Sr3Sc2O6 (space group I4/mmm, tetragonal) (shear strain of +2.25% between the [100] and [001] directions) was studied in EV93, where its CBM effective mass equals 1.46 m_0.
LiLuCl4 (space group I4_1/a, tetragonal) (ε_biax = +2.4% in the (100) plane) was studied in PBEsol, where its CBM effective mass equals 3.35 m_0.
Within r²SCAN, NaCu2InTiSe4 (space group P-42m, tetragonal) is found to have a CBM effective mass of 0.69 m_0.
Within r²SCAN, InAl7As8 (space group Pmm2, orthorhombic) (remark: doubtful) is found to have a CBM effective mass of 0.34 m_0.
Within r²SCAN, KTl3I4 (space group Cmmm) (remark: doubtful) is found to have a CBM effective mass of 0.33 m_0.
Within LDA, YSiO (space group R-3m, rhombohedral) is found to have a CBM effective mass of 0.66 m_0.
Within HSE06, BaCdH4F8 (space group F222, orthorhombic) (lattice fixed to that of SrCdH4F8) is found to have a CBM effective mass of 0.59 m_0.
Within PBEsol+D3(BJ), Na2SrSe2 (space group P-3m1, trigonal) (ε_biax = -2% in the (11-20) plane) is found to have a CBM effective mass of 0.22 m_0.
LaTaN2O (space group P3_221, trigonal) was studied in HLE17, where its CBM effective mass equals 0.88 m_0.
Within PBEsol, Pb2Te3 (space group C2/c, monoclinic) is found to have a CBM effective mass of 0.22 m_0.
Within mTASK, AuInGeSe2S2 (space group C2) (+1.6% uniaxial strain along [100], other dimensions held) is found to have a CBM effective mass of 0.23 m_0.
Sr3CaO12 (space group C2, monoclinic) (shear strain of +5.4% between the [010] and [001] directions) was studied in GLLB-SC, where its CBM effective mass equals 2.13 m_0.
Within GLLB-SC, Sc2Se3 (scandium(III) selenide) (space group R-3, rhombohedral) is found to have a CBM effective mass of 0.86 m_0.
Within r2SCAN+D3(BJ), CI3F3Si (space group C2/m) (at 1.5 GPa) (remark: doubtful) is found to have a CBM effective mass of 1.05 m_0.
Within rev-vdW-DF2, In2Ga2SSe3 (space group Pm) (-3.6% biaxial strain in the (001) plane, other dimensions held) is found to have a CBM effective mass of 0.15 m_0.
1T-platinum(IV) sulfide (shear strain of +4.5% between the [11-20] and [0001] directions) was studied in optB86b-vdW (remark: doubtful), where its CBM effective mass equals 0.29 m_0.
C2N2Se (space group Pbca, orthorhombic) was studied in LDA, where its CBM effective mass equals 1.59 m_0.
BaSrZr2O6 (space group Imm2, orthorhombic) (+2% axial strain along [100] at fixed cross-section) was studied in r²SCAN, where its CBM effective mass equals 0.68 m_0.
Within r²SCAN, Sr4SbAsBr2 (space group P2_1/m, monoclinic) (remark: doubtful) is found to have a CBM effective mass of 0.35 m_0.
Within HSE06, Ti2N2O (space group P-3m1) is found to have a CBM effective mass of 0.61 m_0.
Within PBEsol, PbCd4Se5 (space group I-4, tetragonal) is found to have a CBM effective mass of 2.45 m_0.
Within r2SCAN+rVV10, Fe2Te3O12 (space group P2_1/c, monoclinic) (remark: not the ground state) is found to have a CBM effective mass of 1.75 m_0.
C6N6O3 (space group P2_1, monoclinic) (+2.25% (001) biaxial strain, out-of-plane dimension fixed) was studied in r2SCAN+D3(BJ), where its CBM effective mass equals 2.83 m_0.
Ag4Ga4S6TeSe (space group P1, triclinic) was studied in PBEsol, where its CBM effective mass equals 0.11 m_0.
Hf3Br2Cl4 (space group P3m1, trigonal) (ε_biax = -0.75% in the (0001) plane) was studied in rev-vdW-DF2, where its CBM effective mass equals 0.54 m_0.
Within N12, Pb3Hg3SeTe5 (space group Cm, monoclinic) is found to have a CBM effective mass of 0.29 m_0.
HfZr2SiO8 (space group Pmmn, orthorhombic) was studied in r²SCAN (remark: doubtful), where its CBM effective mass equals 1.05 m_0.
Within r2SCAN+D3(BJ), CH2ClI (space group Pna2_1, orthorhombic) (+1% (001) biaxial strain, out-of-plane dimension fixed) is found to have a CBM effective mass of 1.42 m_0.
Within PBEsol, a nanosheet of PtO2 (platinum(IV) oxide) is found to have a CBM effective mass of 1.42 m_0.
Within LDA, C4H6N4O3S2 (space group P-1) (-0.5% biaxial strain in the (100) plane) is found to have a CBM effective mass of 3.24 m_0.
β-tetrathiafulvalene (C6H4S4) was studied in SCAN (remark: doubtful), where its CBM effective mass equals 2.97 m_0.
C4H11NO2S (space group Pmn2_1, orthorhombic) (shear strain of +3.38% between the [100] and [001] directions) was studied in HISS, where its CBM effective mass equals 1.06 m_0.